Simulation summary

When Pb6Te5I2 (C2/m) is calculated with HSE06, the calculated E_gap is 1.37 eV.
We ran PBEsol+DMFT at 600 K with a fixed double counting, paramagnetic on Ni2H (P-3m1) (double counting: fixed, kelvin: 600) and found that its DMFT spectral gap in the paramagnetic state is 0.0 eV, its mass enhancement m*/m from DFT+DMFT is 1.9, its Sommerfeld constant per formula unit calculated within DMFT is 16.3 mJ/(mol K²), its maximum single-axis long-lived local moment of the paramagnetic phase from DMFT is 0.2 μ_B and its largest equal-time local moment along one axis in DMFT is 1.01 μ_B.
When CoCsS2 (I-42d) is calculated with r2SCAN, the largest atomic magnetic moment is 1.99 μ_B, the net magnetization is 0.00 T, the magnitude of the spin polarization at the Fermi level is 0.0 % and the min(E_non-FM) − EFM is -153 meV per magnetic atom.
When Hf7Ta4Co8 (I4/mmm) is calculated with r2SCAN, the density is 13.25 g/cm³, the signed distance to the hull of all other phases (positive above) is 16 meV per atom, the energy of cohesion is 6.33 eV/atom and the DOS at EF is 0.45 per eV per atom.